crystal	system	theory	remark	log10 of the rate of crossing the barrier in s⁻¹ (from the gas at 1 Torr, per free site, 400 °C)	log10 of the rate of crossing the barrier in s⁻¹ (from the gas at 1 Torr, per free site, 600 °C)	log10 of the rate of crossing the barrier in s⁻¹ (from the gas at 1 Torr, per free site, 800 °C)	log10 of the rate of crossing the barrier in s⁻¹ (from the gas at 1 Torr, per free site, 1000 °C)
Cl-passivated Si(111)	reaction AsH3(g) + Cl* → AsH2* + HCl(g) (exchange with a surface group; the two bonds swap partners) at a surface Si atom, calculated in a cell of 1.15 square nanometers	transition-state theory on rev-vdW-DF2//r2SCAN+rVV10	not checked against measurements	-14.9	-11.0	-8.5	-6.7